First-principles data

Task: estimate the HISS result for N on O's site with added F near the interface of amorphous SiO₂ on amorphous InGaZnO₄ (model 2) (distance from interface 1 into the amorphous InGaZnO₄: 6.4 Å) (remark: one site in one model; shallow levels aren't counted; a nearby site is lower; a lower state of another sort isn't counted; includes a wider rearrangement of the stack; its depth differs with its charge).
Answer: q(E_F = E_VBM), a-InGaZnO₄ 4 e and stable charge state at the CBM of amorphous InGaZnO₄ -2 e